Calculated properties

Task: estimate the HISS result for the (11-20) surface of Hf2ZrNbN4 in P-6m2 (7.7 Å film).
Answer: DOS within ~0.2 eV of EF 0.244 states/eV per atom

Task: estimate the HSEsol result for a (001) slab of elemental selenium in Cmcm (11.3 Å thin film) (remark: doubtful).
Answer: DOS within ~0.2 eV of EF 0.208 states/eV per atom

Q: What does r²SCAN give for a (101) slab of Ir₃Ge in I4/mcm (6.6 Å thin film)?
A: The DOS within ~0.2 eV of EF is 0.822 states/eV per atom.

Task: estimate the HSE result for a (101̄0) slab of Sr₂Au₃Ga₆ in P6̄2m (13.6 Å thin film).
Answer: DOS within ~0.2 eV of EF 0.308 states/eV per atom

Task: estimate the optB86b-vdW result for the (001) surface of MgRuO4 in P2/c (12.6 Å film).
Answer: DOS within ~0.2 eV of EF 0.688 states/eV per atom

Q: What does HSE give for a (100) slab of AgIn₅Sb in I4mm (8.2 Å thin film) (remark: doubtful: the cells may differ in a second way, such as a distortion that only some of them made, so their differences needn't come from the stated change)?
A: The DOS within ~0.2 eV of EF is 0.410 states/eV per atom.

Task: estimate the GGA-PBEsol result for a (101) slab of V₃B₂ in P4/mbm (5.3 Å thin film).
Answer: DOS within ~0.2 eV of EF 0.744 states/eV per atom

Task: estimate the vdW-DF2 result for a (101̄0) slab of Pd₅Ni in R32 (6.7 Å thin film).
Answer: DOS within ~0.2 eV of EF 1.419 states/eV per atom and largest atomic spin magnetic moment 1.046 μ_B

Q: What does GGA-PBEsol give for the (110) surface of RhSn4 in I41/acd (4.4 Å film)?
A: The DOS within ~0.2 eV of EF is 0.482 states/eV per atom.

Q: What does WC give for a (110) surface slab of Zr₃Fe₂Cu (~9 Å thick)?
A: The DOS within ~0.2 eV of EF is 0.859 states/eV per atom.

Task: estimate the r2SCAN+D3(BJ)-ATM result for a (001) slab of TaRhP in Pnma (10.7 Å thin film).
Answer: DOS within ~0.2 eV of EF 0.748 states/eV per atom

Q: What does GGA-PBEsol give for a (110) slab of RuIr₄ in I4/m (8.5 Å thin film)?
A: The DOS within ~0.2 eV of EF is 1.246 states/eV per atom.

Task: estimate the GGA-PBEsol result for a (101̄0) slab of Sc₄AgZn₂Al in R3̄m (6.8 Å thin film).
Answer: DOS within ~0.2 eV of EF 1.097 states/eV per atom

Task: estimate the HISS result for a (010) slab of Y₆Rh₅Pd in Cmmm (21.5 Å thin film).
Answer: DOS within ~0.2 eV of EF 0.445 states/eV per atom

Task: estimate the v2-sregTM result for WCr in Pm3̄m.
Answer: DOS within ~0.2 eV of EF 0.538 states/eV per atom and Fermi velocity averaged over the Fermi surface 4.580 10⁵ m/s

Task: estimate the rVV10 result for a sheet of HfTa2SnSe8 in P2/m (1 layer).
Answer: DOS within ~0.2 eV of EF 0.210 states/eV per atom

Q: What does GGA-PBEsol give for the (100) surface of CaAuAl in P4/nmm (6.4 Å film)?
A: The DOS within ~0.2 eV of EF is 0.733 states/eV per atom.

Task: estimate the r²SCAN result for a (101) film of NbIr (about 9 Å thick, with Mn for the outermost Nb).
Answer: DOS within ~0.2 eV of EF 0.781 states/eV per atom, spin polarization near EF -6.73 % and largest atomic spin magnetic moment 3.941 μ_B

Task: estimate the r²SCAN result for Zr2TiSi2 in P4/mbm.
Answer: DOS within ~0.2 eV of EF 0.930 states/eV per atom

Task: estimate the GGA-PBEsol result for a (100) slab of MnPdP in P4/nmm (5.4 Å thin film).
Answer: DOS within ~0.2 eV of EF 0.753 states/eV per atom, spin polarization near EF 14.44 % and largest atomic spin magnetic moment 2.811 μ_B

Q: What does GGA-PBEsol give for a (100) slab of BaPt₂Al₂ in P4/nmm (8.9 Å thin film) (remark: doubtful)?
A: The DOS within ~0.2 eV of EF is 0.458 states/eV per atom.

Q: What does GGA-PBEsol give for a (101̄0) slab of Y₃PdAl₃Si₂ in P6̄2m (17.8 Å thin film)?
A: The DOS within ~0.2 eV of EF is 0.369 states/eV per atom.

Q: What does WC give for Sc₂Cu₂Zn in P4/mbm?
A: The DOS within ~0.2 eV of EF is 0.946 states/eV per atom.

Q: What does HSE give for the (100) surface of TaVMo in P4/nmm (6.2 Å film)?
A: The DOS within ~0.2 eV of EF is 0.556 states/eV per atom.